Formula, Space group, Case, Functional, Largest moment of an atom by r2SCAN+U+V [μB]
KNiCrF6, "F-43m, no. 216", element: Cr, r2SCAN+U+V (U and V by linear response), 2.45